A15 Mo3Al in Pm-3n, dilute Se solute / r2SCAN meta-GGA (remark: it replaces Al) / solution enthalpy at the solid solubility limit: 1.93 eV / volume change of the host lattice: 0.3 Å³ per solute atom
SrRuO3 in Pnma, dilute F solute on O's site / r2SCAN meta-GGA / solution enthalpy at the solid solubility limit: 1.36 eV / volume change of the host lattice: 3.3 Å³ per solute atom
η-Ta2N3 in Pnma, dilute In solute / r2SCAN meta-GGA (remark: it replaces Ta; Another defect let the crystal relax to a form that is 3 meV per atom lower, so the crystal may be unstable, though in a metal so small a gain may come from the sampling of k-points) / solution enthalpy at the solid solubility limit: 3.15 eV / volume change of the host lattice: 4.5 Å³ per solute atom
theta-copper dialuminide, dilute limit of W doping / r2SCAN meta-GGA (remark: it replaces Al) / solution enthalpy at the solid solubility limit: 2.32 eV / volume change of the host lattice: -2.3 Å³ per solute atom
Ta1 W3 in Fm-3m, dilute limit of Pd doping / r2SCAN meta-GGA (remark: it replaces W) / solution enthalpy at the solid solubility limit: 1.57 eV / volume change of the host lattice: -0.1 Å³ per solute atom
Cu2MnAl Heusler alloy, dilute limit of Ru doping / r2SCAN meta-GGA (remark: it replaces Cu) / solution enthalpy at the solid solubility limit: 0.75 eV / volume change of the host lattice: 2.6 Å³ per solute atom / impurity moment μ_imp: 0.4 Bohr magnetons
NiAs-type platinum monobismuthide, dilute limit of Si doping / r2SCAN meta-GGA (remark: it replaces Bi) / solution enthalpy at the solid solubility limit: 1.32 eV / volume change of the host lattice: -12.7 Å³ per solute atom
Hf1 Mn1 Sb2 in P-3m1, dilute limit of Al doping / r2SCAN meta-GGA (remark: it replaces Mn) / solution enthalpy at the solid solubility limit: 0.54 eV / volume change of the host lattice: -0.5 Å³ per solute atom
molybdenum ditelluride in P21/m, dilute limit of La doping / r²SCAN+rVV10 (remark: it replaces Mo) / solution enthalpy at the solid solubility limit: 2.86 eV / volume change of the host lattice: 17.2 Å³ per solute atom
Ca1 La2 Mg3 in P4/mmm, dilute limit of W doping / r2SCAN meta-GGA (remark: it replaces Mg) / solution enthalpy at the solid solubility limit: 2.16 eV / volume change of the host lattice: -16.2 Å³ per solute atom
Au3 Ba1 Ge1 in P4/nmm, dilute boron incorporated on the germanium sublattice / r2SCAN meta-GGA / solution enthalpy at the solid solubility limit: 1.32 eV / volume change of the host lattice: -10.3 Å³ per solute atom
NiCu3 in Pm-3m, dilute Pd solute / r2SCAN meta-GGA (remark: it replaces Ni) / solution enthalpy at the solid solubility limit: 0.03 eV / volume change of the host lattice: 5.3 Å³ per solute atom
Co1 Ge1 Mn1 in P3m1, dilute limit of As doping / r2SCAN meta-GGA (remark: it replaces Ge) / solution enthalpy at the solid solubility limit: 0.62 eV / volume change of the host lattice: 1.2 Å³ per solute atom
Mo1 N6 Ti5 in C2/m, dilute limit of Si doping / r2SCAN meta-GGA (remark: it replaces Ti) / solution enthalpy at the solid solubility limit: 2.29 eV / volume change of the host lattice: -3.2 Å³ per solute atom
Co1 Ge1 Mn2 in Imm2, dilute limit of Sn doping / r2SCAN meta-GGA (remark: it replaces Ge) / solution enthalpy at the solid solubility limit: 0.39 eV / volume change of the host lattice: 8.4 Å³ per solute atom
niobium phosphide in I41md, dilute limit of Cu doping / r2SCAN meta-GGA (remark: it replaces Nb) / solution enthalpy at the solid solubility limit: 2.19 eV / volume change of the host lattice: -0.6 Å³ per solute atom
Hf4 N5 Sc1 in I4/m, dilute limit of Si doping / r2SCAN meta-GGA (remark: it replaces N) / solution enthalpy at the solid solubility limit: 3.63 eV / volume change of the host lattice: 13.9 Å³ per solute atom
In1 Mg2 Sc3 in P-3m1, dilute limit of Pd doping / r2SCAN meta-GGA (remark: it replaces In) / solution enthalpy at the solid solubility limit: 0.35 eV / volume change of the host lattice: -10.7 Å³ per solute atom
Ge3 Mo5 in I4/mcm, dilute limit of P doping / r2SCAN meta-GGA (remark: it replaces Ge) / solution enthalpy at the solid solubility limit: 0.58 eV / volume change of the host lattice: -3.2 Å³ per solute atom
Ta3AlC2 MAX phase, dilute limit of Si doping / r2SCAN meta-GGA (remark: it replaces Al) / solution enthalpy at the solid solubility limit: 0.52 eV / volume change of the host lattice: -2.8 Å³ per solute atom
dicobalt nitride in Pnnm, dilute zirconium incorporated on the cobalt sublattice / r2SCAN meta-GGA / solution enthalpy at the solid solubility limit: 2.25 eV / volume change of the host lattice: 12.0 Å³ per solute atom
Rh2 Si3 Y3 in Cmcm, dilute limit of As doping / r2SCAN meta-GGA (remark: it replaces Si) / solution enthalpy at the solid solubility limit: 0.66 eV / volume change of the host lattice: 0.4 Å³ per solute atom
TaW in Pm-3m, dilute Rh solute / r2SCAN meta-GGA (remark: it replaces W) / solution enthalpy at the solid solubility limit: -0.15 eV / volume change of the host lattice: -2.2 Å³ per solute atom
gamma-TiAl in P4/mmm, dilute Ru solute / r2SCAN meta-GGA (remark: it replaces Al) / solution enthalpy at the solid solubility limit: 0.56 eV / volume change of the host lattice: -3.9 Å³ per solute atom